First-principles data

Formula, Space group, Case, Theory, Remark, Result
isolated Ca⁰–La⁰ atom pair, -, "lowest electronic state found, head-on collision, by centre-of-mass energy", scalar-relativistic MP2, not checked against measurements, r_min at 10 eV 1.819 Å; r_min at 30 eV 1.494 Å; r_min at 100 eV 1.151 Å; r_min at 300 eV 0.870 Å; r_min at 1000 eV 0.609 Å; r_min at 3000 eV 0.4232 Å
a-SiO2 with 4.1 Si-CH3 groups/nm², -, "etch step (*O)2Si(CH3)2 + H2O(g) → (*O)2Si(CH3)(OH) + CH4(g) (H2O replacing CH3), at the Si that starts bonded to O at 1.64, O at 1.65, C at 1.84 and C at 1.85 Å, whose 1.85 Å bond breaks, 1.45 nm² cell", HSE06-D3(BJ)//r²SCAN+rVV10 with a CCSD(T) cluster correction, not checked against measurements; may include the release of crowding strain; one patch of a glass that a learned potential made; one site of one small amorphous model, "ΔE (separated reactants → separated products) -1.19 eV; reaction energy ΔE_r (free reactants to adsorbed products, desorption excluded) -1.48 eV"
InGaZnO4 in the amorphous state, -, "13 O atoms (those within 4 Å of the defect) at an O vacancy holding one H (charge +1; as H on metal; the missing O was bonded to 1 In, 1 Ga and 2 Zn; nearest metals Ga at 1.9 Å, Zn at 2.3 Å, Zn at 2.4 Å, In at 2.5 Å and Zn at 3.2 Å)", r2SCAN, "not checked against measurements; a learned potential made the glass; without the cell's charged background, about 0.2 eV higher per unit of positive charge", "mean O 1s binding energy shift in the initial-state approximation, relative to the same atoms without the defect 0.08 eV"
4H-SiC, P63mc, "Ge on C's site, 4H polytype, hexagonal (h) C site, charge +1, 1 unpaired electron, no free-carrier scattering, 1e20 defects/cm³", r²SCAN + T-matrix and Boltzmann transport, "this method missed its lab check on dopants that give free carriers; the defect's scattering is probably a little low; leaves out scattering by the defect's spin or reorientation; rough, as its electronic state depends on the k-points", "κ_L (⊥ c, 300 K) 152 W/mK; κ_ph(300 K) along c 144 W/mK"
gaseous ReCl2, -, name: rhenium dichloride, binary-encounter-Bethe (BEB) theory on Hartree-Fock orbitals with an ωB97M-V threshold, not checked against measurements; Hartree-Fock's electronic state may differ from DFT's, maximum total electron-impact ionization cross section 11.3 Å²; energy of the electron-impact ionisation cross-section maximum 70 eV
diamond cubic silicon, "Fd-3m, cubic", "Ga–Bi defect pair (Ga_Si–Bi_Si), charge 0, atom: Si with 3 Si at 2.34 Å and 1 Ga at 2.36 Å, 2.4 Å from the defect", r²SCAN ΔSCF, such values missed their lab check; one k-point can split like atoms by about 0.3 eV; the frozen core may make Si's shifts 10 to 20% too large, Si 2p core-level shift relative to the perfect crystal -0.37 eV; Si 2p initial-state CLS vs. defect-free bulk -0.34 eV; screening contribution to the Si 2p binding-energy shift with respect to the pristine crystal -0.03 eV
gas-phase dissociation SiMe3(O2CH) → SiMe3 + O2CH, -, -, PBE0-D3(BJ)//ωB97X-D3(BJ), not checked against measurements, D_0 5.09 eV
gas-phase reaction GaCl2(OiPr) → GaCl2 + OiPr, -, -, r²SCAN-D4//PBE0-D3(BJ), not checked against measurements, bond dissociation enthalpy at 298 K 342.3 kJ mol⁻¹
CH3CH + H⁺ + 2e⁻ channel in the electron ionization of gas-phase C2H5, -, parent molecule: ethyl radical, B2GP-PLYP-D3(BJ)//ωB97X-D3(BJ), not checked against measurements; a ground state's spin is unsure, thermochemical threshold at 0 K 18.11 eV
reaction MoF5(g) → 1/6 Mo(s) + 5/6 MoF6(g), -, -, optB88-vdW//rev-vdW-DF2, "this method missed its lab check, putting depositions too far uphill", reaction energy without zero-point or thermal corrections -0.53 eV; Gibbs free energy change at 200 °C for gaseous reactants and products each at 1 bar -0.16 eV; Gibbs free energy change at 300 °C for gaseous reactants and products each at 1 bar -0.09 eV; Gibbs free energy change at 400 °C for gaseous reactants and products each at 1 bar -0.02 eV
pseudomorphic Pt/Ti(0001), -, -, RPBE, the same calculation in r2SCAN+rVV10 missed its lab check on wetting; the slab's magnetism may be an artefact, "differential formation energy per atom of monolayer 1, unstrained bulk metal reference (wetting if negative) -1.50 eV; energy cost per atom of growing monolayer 2 from strain-free bulk metal 0.39 eV; energy cost per atom of growing monolayer 3 from strain-free bulk metal 0.26 eV; Δγ = (E_ML/sub − E_sub − N E_bulk)/A -3.15 J m⁻²; cohesive energy per atom of the first monolayer on the substrate, including film–substrate bonding, vs. free atoms (positive = bound) 6.33 eV; E_buried − E_overlayer per film atom, for the first monolayer under the top substrate layer 0.42 eV"
gas-phase reaction PHCl2 → PCl2 + H, -, -, a collision-limit estimate on PBE0-D3(BJ), not checked against measurements, "upper-bound log10 k(p→∞) at 200 °C, with k in s⁻¹ -15.3; upper-bound log10 k(p→∞) at 300 °C, with k in s⁻¹ -9.8; upper-bound log10 k(p→∞) at 400 °C, with k in s⁻¹ -5.8"
bare TiN(100) surface versus an amorphous SiO2 surface with 4.1 OH per nm², -, "initial uptake of tricarbonyl(trimethylenemethane)ruthenium after the inhibitor acetylacetone (enol) (100 Pa; a layer with a one-molecule gap in each cell wherever it stays), precursor at 10 Pa", transition-state theory on optB88-vdW//r²SCAN+rVV10 (no better than guessing on published processes), "r2SCAN+rVV10 missed its lab check on sticking probabilities; first steps on ideal surfaces, not a film's selectivity; one patch of a glass that a learned potential made; the reference surface relaxed to a lower form; the slab has a lower form; this approach missed its lab check on selectivity; uptake on TiN(100) may be too low", "lg of the uptake rate on TiN(100) relative to that on SiO2, at 150 °C -24.4"
gaseous IrO2H2, -, name: dihydridodioxoiridium, r²SCAN-D4//ωB97X-D3(BJ), not checked against measurements; a ground state's spin is unsure, EA_ad 1.71 eV; vertical electron detachment energy of the anion 2.28 eV
Ir at an Ni site in a-Ni50Ta50, -, mean over sites, PBEsol on r²SCAN geometries, not checked against measurements; a learned potential made the glass; only 2 sites gave a value; sites were chosen for an easy hop of the host's atom, binding energy to a neighboring Ni vacancy (positive = attractive) 0.28 eV; migration barrier into a neighboring Ni vacancy 1.76 eV
cubic gallium antimonide, -, "Cl interstitial defect, in the growth that favours it most, with chemical potentials relative to the elements of -1.68 eV for Cl", r²SCAN+rVV10 with HSE06 band edges, an unsure finite-size correction; a lower state may be missing; not checked against measurements, formation energy at the VBM for charge state -1 2.97 eV
an interstitial O2 molecule in amorphous In-Zn oxide (In:Zn = 1:2), -, "Fermi level at the conduction band minimum, against O2 gas", HSE06 (relaxed in HSE06), "a learned potential made the glass; not checked against measurements, and a related check on crystals missed; without dispersion", standard deviation among sites neighboring voids of the formation energy of the defect with charge 0 0.30 eV; standard deviation among sites neighboring voids of the formation energy of the defect with charge -1 0.30 eV; standard deviation among sites neighboring voids of the formation energy of the defect with charge -2 0.28 eV
scission of CO2* into CO* and O* on γ-TiAl(110) terminated by Al, -, -, optB88-vdW//rev-vdW-DF2, not checked against measurements, energy of reaction with all species adsorbed separately -1.77 eV
chain-C6(ad) → 2 CCC(ad) on the Si termination of Mo3Si(110), -, chain-C6: a chain of bare carbon atoms, rev-vdW-DF2, this method missed its lab check; a much lower path may exist, activation energy from the adsorbed reactant 2.21 eV
"HI adsorbed on hydroxylated α-Al2O3(0001), with 15.3 bridging OH per nm²", -, "coverage 0.73 per nm², reacted: split into I (unbound) and H (on O), 1 I-H bond opened", ωB97M-V//r²SCAN+rVV10, not checked against measurements; other products may be lower, "energy of reactive adsorption from the gas phase, negative for exothermic adsorption -1.15 eV"
intermediate in the aqueous cleavage of the Al-F bond of [AlF(H2O)4-F]⁺ by F⁻, -, "3 further explicit waters, etchant at 1 mol/L, a path on which the metal first binds the new group; at this point: with the bond whole and a new group other than water on the metal", ωB97M-V/SMD//B3LYP-D4, -, WBI of the Al–F bond to the leaving group 0.48; intrinsic atomic orbital (IAO) charge on the Al center 1.52 e; net atomic charge of the leaving F from IAO population analysis -0.70 e
amorphous Ga-Zn-O with Ga:Zn = 5:1, -, "Ga atom (neighbours O at 1.82, 1.84, 1.87 and 1.88 Å; nearest metal Ga at 3.08 Å; 4.63 Å from the defect) at an O vacancy (charge +1; the missing O was bonded to 3 Ga; nearest metals Ga at 1.8 Å, Ga at 2.1 Å, Ga at 2.6 Å, Ga at 3.1 Å and Ga at 3.1 Å)", LAK on r²SCAN geometries, a learned potential made the glass; this form is never the stable one in HSE06, l = 0 component of the spin population in the atom's PAW augmentation sphere 0.004 electrons; p-orbital spin population in the atom's PAW sphere 0.003 electrons; d-orbital spin population in the atom's PAW sphere 0.000 electrons
CH3OH(ads) → CH3O(ads) + H(ads) on NiAl(110) with mixed Al/Ni termination, -, -, rev-vdW-DF2, -, "O-H bond length in the transition state (breaking bond) 1.41 Å; imaginary frequency of the transition state (magnitude, rigid slab) 818 cm-1; net adsorbate charge at the transition state from Bader analysis -0.57 e; ZPVE correction to the forward barrier height -0.20 eV"
amorphous In-Ga-Zn-O (In:Ga:Zn = 10:1:1), -, "O atom (bonded to 2 In and 1 Zn; 3.31 Å from the defect) at an O vacancy holding two H (charge +2; as one H on metal and a hydroxyl; the missing O was bonded to 3 In and 1 Zn; nearest metals In at 1.9 Å, In at 2.3 Å, Zn at 2.6 Å, In at 2.8 Å and In at 3.4 Å)", LAK on r²SCAN geometries, such values missed their lab check; a learned potential made the glass, ¹⁷O NMR quadrupolar coupling parameter C_Q 3.91 MHz